With harmonic transition-state theory on r2SCAN+rVV10//rev-vdW-DF2, we obtain for C-H bond scission in adsorbed CH to give C* + H* on Ni/Si-terminated NiSi(111) (remark: the same calculation in rev-vdW-DF2 missed its lab check on barriers; the surface itself rearranges) a common logarithm of the rate constant of the back reaction in s⁻¹ per site, at 300 °C and unit coverages of -0.4.
Calculations on the reaction [Ru(HO2)2(H2O)4]⁺(aq) ⇌ [Ru(HO2)2(OH)(H2O)3](aq) + H⁺(aq) (ligand, in any protonation state: peroxide) with r2SCAN-D4/SMD//B3LYP-D4 with 12 explicit outer waters (remark: the same calculation in ωB97M-V/SMD missed its lab check; the method's mean absolute error on like measurements is 2.6 log units) yield an acidity constant pK_a at 25 °C of 5.1.
Calculations on a free-standing 0.82 nm diameter [110] nanowire of MoSi2 in I4/mmm (18 atoms per repeat, as Mo6Si12) with RPBE on rescaled r2SCAN geometries (remark: functionals differ widely on its moments; its moments gain little, and may vanish with more k-points) yield a g(EF), electronic density of states per atom at the Fermi level of 0.682 states/(eV atom).
With HSE06 on r2SCAN geometries, we obtain for an O atom (bonded to 2 Ga and 1 Zn; 3.44 Å from the defect) at an O vacancy holding two H (charge +2; as one H on metal and a hydroxyl; the missing O was bonded to 2 Ga and 1 Zn; nearest metals Ga at 1.4 Å, Zn at 1.9 Å, Ga at 2.3 Å, Zn at 3.6 Å and Zn at 3.6 Å) in non-crystalline Ga-Zn oxide of metal composition Ga:Zn = 1:5 (remark: such values missed their lab check; a learned potential made the glass; includes a lasting rearrangement of the glass) an oxygen-17 quadrupolar coupling C_Q of 6.02 MHz.
With B3LYP-D4/C-PCM with no outer waters, we obtain for the [IrCl(H2O)5]2+ cation in aqueous media (geometry: octahedral, multiplicity: 1) (remark: a structure keeps a stray imaginary mode) a d(Ir–Cl) of 2.335 angstrom, a min. Ir–water bond length of 2.063 angstrom and a maximum Ir–O(water) bond length of 2.108 angstrom.
With transition-state theory on rev-vdW-DF2//r2SCAN+rVV10 (no better than guessing on published processes), we obtain for the initial uptake of MoO2Br2 after the inhibitor aniline (100 Pa; a full layer wherever it stays) on bare TiN(100) versus amorphous Al2O3 with 7.2 OH per nm² (precursor at 10 Pa) (remark: this method missed its lab check on sticking probabilities; first steps on ideal surfaces, not a film's selectivity; one patch of a glass that a learned potential made; the slab has a lower form; this approach missed its lab check on selectivity; uptake on TiN(100) is rough) a log₁₀ of the uptake selectivity ratio, TiN(100) over Al2O3, at 250 °C of -12.7.
With LDA, we obtain for rock salt Al0.67Sc0.33N with Mg on 6.25% of the cation sites and compensating vacancies on 2.08% of the N sites (stress-free, one quasi-random Al29Sc16Mg3N47 cell) (remark: the same calculation in HSE06 missed its lab check) a calculated energy gap (counting any defect levels) of 0.78 eV.
Calculations on LuCuAs2 (lutetium copper arsenide) in No. 129 (crystal structure from r2SCAN) with HSE06 + Boltzmann transport with a constant mean free path (remark: not checked against measurements) yield a transverse Lorentz-force magnetoresistance Δρ/ρ (mean over three axes, B × MFP = 100 T nm) of 1.4 %, a transverse Lorentz-force magnetoresistance Δρ/ρ (mean over three axes, B × MFP = 1000 T nm) of 58 %, an orbital LMR at B × MFP = 100 T nm (mean of three axes) of 0.64 % and an orbital LMR at B × MFP = 1000 T nm (mean of three axes) of 10 %.
With optB88-vdW//rev-vdW-DF2, we obtain for the (201) surface of HfSi in Pnma (outer planes as cut: HfSi/Hf/Hf/HfSi at depths of 0.0/0.6/0.7/1.3 Å, axes: 6.9 × 3.8 × 5.2 Å) (remark: not checked against measurements) an E_vac − EF of 4.23 eV.
Calculations on the reaction Si-O + H2 → Si-H + H-O of one molecule with one Si-O bond in amorphous silicon oxycarbide with 9% C and no H (modelled as Si42C10O64) (at one 1.61 Å bond picked as typical, with the attacked Si bonded to 4 O, and the leaving O to 2 Si at an angle of 121° to the bond) with r2SCAN+rVV10 (remark: the glass is a bond-switching model; the attacked bond doesn't fully break) yield a zero-point energy correction to the transition-state energy relative to the free gas and the empty glass of 0.12 eV and a ZPVE contribution to the reaction energy ΔEr (w.r.t. the gas-phase reactant and guest-free glass) of 0.26 eV.
With HSE06 on r2SCAN geometries (VASP), we obtain for Cu interstitial at the (111) coherent twin boundary in Si (silicon) in No. 227 (in the q = +1 charge state) (remark: not checked against measurements) a minimum segregation energy over the fault sites (E_seg < 0 when bound) of -0.023 eV.
With HISS, we obtain for substitutional F on the O site in amorphous In-Zn-O (In:Zn = 1:5) (O site, host d(O–Zn) = 1.95, 1.96, 1.96, 2.01 Å, EF = E_CBM, μ = ½E(F2) and ½E(O2)) (remark: a learned potential made the glass; not checked against measurements; one site in one model) a formation energy in charge state +1 of -0.55 eV.
With r2SCAN, we obtain for an O atom (bonded to 2 In and 1 Ga; 2.53 Å from the defect) at interstitial H (charge -1; as a hydroxyl; nearest metals In at 2.6 Å, Ga at 2.6 Å, In at 2.6 Å, Ga at 2.9 Å and Ga at 3.3 Å) in amorphous In-Ga-Zn oxide (In:Ga:Zn = 1:2:1) (remark: not checked against measurements; a learned potential made the glass; metals trap two of the electrons, and in HSE06 such forms are almost never as stable as charge +1; includes a lasting rearrangement of the glass; without the cell's charged background, about 0.2 eV higher per unit of positive charge; with the core hole its sign may differ) a ΔEB(O 1s, initial state) with respect to the pristine-film O average of -0.20 eV and an initial-state O 1s core-level binding energy shift relative to the same atom in the defect-free structure of 0.13 eV.
Calculations on CF2 adsorbed on H-terminated Ge(100)-(2×1) with one H per dimer atom (coverage 0.78 per nm², reacted: CHF2 (with H from the surface, on Ge)) with RPBE-D3//r2SCAN+rVV10 (remark: not checked against measurements; other products may be lower) yield an adsorption energy with surface reaction, referenced to the gas-phase molecule (exothermic negative) of -2.44 eV.
Calculations on an O atom (bonded to 1 In and 2 Ga; to 2 In and 2 Ga without the defect; 3.65 Å from the defect) at interstitial H (charge -1; as a hydroxyl; nearest metals In at 2.6 Å, In at 2.6 Å, In at 2.7 Å, Ga at 2.8 Å and Ga at 2.9 Å) in amorphous In-Ga oxide (In:Ga = 3:1) with HSE06 on r2SCAN geometries (remark: such values missed their lab check; a learned potential made the glass; it may ionize in a larger cell; metals trap two of the electrons, and in HSE06 such forms are almost never as stable as charge +1) yield an oxygen-17 quadrupolar coupling C_Q of 3.68 MHz.
With rev-vdW-DF2, we obtain for the band of the Mo-Cl stretch of Cl bonded to Mo and Ru (mixed with the Ru-Cl stretch of Cl bonded to Mo and Ru; one mode per cell) at the reacting site after the step MoO2Cl2 → MoOCl2* + O* on clean Ru(0001) (cell covering 1.0 square nanometres) (remark: the product may have lower forms) an average length of the stretching bonds of 2.390 angstrom.
With RPBE//r2SCAN+rVV10, we obtain for the reaction 1/2 I2(g) → I(surface) on aluminum (110) surface, bare before adsorption, with 6.7 × 10¹⁴ I atoms/cm² adsorbed (simulation cell with a 0.90 nm² cross-section parallel to the surface) (remark: r2SCAN+rVV10 missed its lab check) a mean energy of reaction for building up this coverage from zero of -1.04 eV and an interval-averaged reaction energy (coverage from 4.4/nm² to the current coverage) of -0.59 eV.
With r2SCAN+rVV10, we obtain for SiI4 adsorbed on bare Rh(111) (coverage 1.01 per nm², reacted: split into SiI (on Rh) and 3 × I (on Rh), 3 I-Si bonds opened) a nonlocal dispersion component of E_ads of -1.18 eV.
With dielectric-dependent range-separated hybrid r2SCAN, we obtain for a vacancy of Mo beside an adatom of H in free-standing monolayer 2H-MoS2 (remark: such values missed their lab check) a double acceptor level (−1/−2) above Ev of 2.59 eV, a double acceptor level (−1/−2) below Ec of 0.16 eV and a (-1/-2) charge transition level relative to the vacuum level of -4.07 eV.
With r2SCAN, we obtain for the Σ37 (610)[001] symmetric tilt grain boundary in CsCl-type RhAl (remark: not checked against measurements) an interfacial energy of the grain boundary of 1.326 J m-2 and an area-normalized excess volume of 0.38 angstrom.
With HSE06, we obtain for Se-site Cl in free-standing 2H-MoSe2 single layer (remark: a charge is only barely stable) a favoured charge state q for EF in the middle of the gap of 1 e, a highest stable charge state of 1 e and a most negative thermodynamically stable charge of -1 e.
Calculations on the tetragonal P42/nmc phase of Hf0.25Zr0.75O2 with 3.12% of the O sublattice left vacant without charge compensation (zero pressure, one Zr24Hf8O62 SQS) with r2SCAN+rVV10 (remark: this method missed its lab check) yield a direction-averaged clamped-strain static permittivity of 52.4, an ε_min^S (static, smallest principal value) of 18.3, an intermediate principal low-frequency dielectric constant at constant strain, ionic plus electronic of 68.8 and a highest principal static relative permittivity at constant strain of 70.0.
Calculations on the neutral F loss channel in DEA to gaseous CF3SF5 leaving SF5CF2⁻ as a loosely bound complex (parent molecule: trifluoromethylsulfur pentafluoride) with B2GP-PLYP-D3(BJ)//ωB97X-D3(BJ) (remark: not checked against measurements) yield a 0 K thermochemical limit for the reaction of 2.14 eV.
Calculations on a single gas-phase pair of neutral Ge and W atoms (lowest state found, E(AB) − E(A) − E(B)) with scalar-relativistic LDA (remark: not checked against measurements; lacks spin-orbit coupling, which matters here) yield a pair potential V(r) at r = 1 Å of 174.1 eV, a pair potential V(r) at r = 1.1 Å of 109.1 eV, a pair potential V(r) at r = 1.2 Å of 68.63 eV, a pair potential V(r) at r = 1.3 Å of 42.97 eV, a pair potential V(r) at r = 1.4 Å of 26.35 eV and a pair potential V(r) at r = 1.5 Å of 15.29 eV.